Computed values

[DFT (LDA)] single NbOBr2 sheet adopting the NbOI2 crystal structure, at +1% biaxial strain, in a form with the cell's two metals shifted opposite ways, on the polar form's lattice (remark: not checked against measurements): relative energy (polar phase set to zero) = 3.38 meV per 8-atom cell
[DFT-PBEsol] single NbOCl2 sheet adopting the NbOI2 crystal structure, in a form with the cell's two metals shifted opposite ways, on its own relaxed lattice (remark: not checked against measurements): relative energy (polar phase set to zero) = 4.97 meV per 8-atom cell